Calculated properties

With r2SCAN+rVV10, we obtain for In4NaBr5 (No. 71) a ΔE_f of -0.94 eV/atom. With r²SCAN, we obtain for Na2PbGe2O7 (C2/c) a ΔE_f of -1.67 eV/atom. Calculations on ferric titanate (Fe2TiO5) (No. 15) with PBE+U yield a ΔE_f of -2.27 eV/atom. Measurements on Fe2TiO5 (pseudobrookite, Cmcm) find a formation enthalpy of -1753.5 kJ/mol (298 K). Calculations on Cd2AgTlSe4 (No. 121) with PBEsol yield a ΔE_f of -0.35 eV/atom. Calculations on CrMnF6 (No. 139) with r²SCAN yield a ΔE_f of -2.92 eV/atom. Calculations on AuEuCaN (No. 63) with r²SCAN yield a ΔE_f of -0.99 eV/atom. With PBE, we obtain for AlMn3 (No. 223) a ΔE_f of -0.06 eV/atom. With r²SCAN, we obtain for RhBa3Se5 (No. 193) a ΔE_f of -1.64 eV/atom. With r2SCAN+U, we obtain for MnAgRbO3 (No. 11) a ΔE_f of -1.44 eV/atom. Calculations on AlCuSiSe4 (No. 16) with HSEsol yield a ΔE_f of -0.65 eV/atom. Calculations on V2Si3O11 (No. 160) with r2SCAN+U yield a ΔE_f of -2.68 eV/atom. With r²SCAN, we obtain for Re3Ta3Si2B (No. 189) a ΔE_f of -0.61 eV/atom. With r²SCAN, we obtain for Pd3Se2S4 (P-1) a ΔE_f of -0.32 eV/atom. Calculations on lithium hexafluoroarsenate (LiAsF6) (No. 148) with r²SCAN yield a ΔE_f of -2.59 eV/atom. Calculations on Cu5Ta2S8 (I-42m) with r2SCAN+rVV10 yield a ΔE_f of -0.67 eV/atom. With PBE, we obtain for MgAs2O4 (No. 4) a ΔE_f of -1.66 eV/atom.